interstitial H near the interface of Si₃N₄ with Al₀.₂₅Ga₀.₇₅N of either polarity, 1.2 Å into the Al0.25Ga0.75N from interface 1, the metal face, (0001), of Al0.25Ga0.75N against Si3N4, bonded to 1 N at charge +1, bonded to 2 Al + 1 Ga at charge -1
functional: HISS
remark: one site in one model; a metastable level in HSE06; the H stays a proton, with its electrons on the stack's own atoms; the same calculation in HSE06 missed its lab check
+1/0 trap level above the Al₀.₂₅Ga₀.₇₅N valence band edge: 4.14 eV

oxygen vacancy (V_O) in the vicinity of the Al₂O₃/Al₀.₂₅Ga₀.₇₅N(0001) interface, interface 2, Al₀.₂₅Ga₀.₇₅N (0001̄) (N face)/amorphous Al₂O₃, d = 3.2 Å into the Al₂O₃, site bonded to 3 Al atoms
functional: HSE06
remark: one site in one model; this method missed its lab check
+1/0 trap level above the Al₀.₂₅Ga₀.₇₅N valence band edge: 3.42 eV
distance below the Al₀.₂₅Ga₀.₇₅N CBM of the Fermi level at which charge states +1 and 0 have equal formation energy: 0.29 eV
thermodynamic transition level ε(+1/0) relative to the valence band maximum of amorphous Al₂O₃: 4.20 eV
(+1/0) charge transition level below the CBM of amorphous Al₂O₃: 1.24 eV